{"compound": "ordered Sn0.5Ge1.5C", "space_group": "#156", "system": "neutral Ge vacancy defect (Vac_Ge) (site 1 of 3), supercell of 24 atoms", "method": "DFT (r2SCAN)", "remark": "doubtful: the result may have an error that comes from the set-up or the analysis", "average displacement of first-nearest-neighbor atoms away from the defect site [Å]": 0.212}